Calculated properties

[LDA] FeCoAl [P3m1]: D(E) averaged from about 0.2 eV below to about 0.2 eV above E_F = 0.650 states/eV per atom, spin polarization ratio near the Fermi energy = 22.30 %, largest single-site spin moment (m_max) = 2.439 μ_B
[r2SCAN] BaAgN [C2/c]: mean atomic volume = 23 Å³/atom
[r2SCAN] ordered Si0.5Ge0.5C [P3m1], under 8 GPa: mean atomic volume = 11 Å³/atom
[PBEsol] F6PtRu [P312]: heat of formation = -1.3 eV atom⁻¹
[LDA] MnPRb [P4/nmm] (remark: doubtful: this method may have relaxed the cell to another structure than the given one): mean atomic volume = 25 Å³/atom
[r2SCAN] AlGaIn5P7 [R3m], biaxially strained by +2.4% in the (0001) plane: strain perpendicular to the (0001) plane = -1.267 %
[LDA] NbRu3 [I4/mmm], -1.2% uniaxial strain along [001]: D(E) averaged from about 0.2 eV below to about 0.2 eV above E_F = 1.091 states/eV per atom, mean Fermi velocity ⟨v_F⟩ = 4.320 10⁵ m/s, strain energy per atom = 1.980 meV atom⁻¹, σ_uniaxial (tensile > 0) = -3.250 GPa
[PBEsol] SiSn [I-4], +0.8% biaxial strain in the (001) plane (remark: doubtful): m_e* = 0.12 mₑ
[AM05] CsRbLiSb [P21/m]: G_H = 6.43 GPa, Young's modulus (Voigt–Reuss–Hill average) = 16.56 GPa, ν_VRH = 0.288, isotropic aggregate V_P = 2.484 km s⁻¹, transverse acoustic velocity v_T in polycrystalline form = 1.355 km s⁻¹
[PBEsol] Ga3Se2 [R-3m]: D(E) averaged from about 0.2 eV below to about 0.2 eV above E_F = 0.275 states/eV per atom
[PBEsol+DMFT] STe3VW [P3m1]: largest long-lived d-shell local moment in the paramagnetic state = 0.775 μ_B, maximum equal-time d-shell moment = 2.012 μ_B, effective mass enhancement = 1.675
[HSE06] Fe2Ni9Si [P4/mmm]: heat of formation = -0.3 eV atom⁻¹
[MACE-MPA-0+D3(BJ) (machine-learned potential)] BrCaO6Rh [P312]: C44 = 37.15 GPa, ν_VRH = 0.268, isotropic aggregate V_P = 5.351 km s⁻¹, transverse acoustic velocity v_T in polycrystalline form = 3.014 km s⁻¹, elastic-constant Debye temperature T_D = 425.6 K
[PET-OMat-S (machine-learned potential)] HgPbSe3Zn [P3m1] (remark: without LO-TO splitting): highest Γ-point phonon frequency = 182 1/cm
[rMS-RPBEl] GaMn3Se8V [R3m] (remark: doubtful: it includes the strain energy of another functional's geometry): heat of formation = -0.5 eV atom⁻¹
[PET-OMAD-S (machine-learned potential)] ordered Ta0.5Nb0.5Al3 [Cmmm]: mean atomic volume = 16 Å³/atom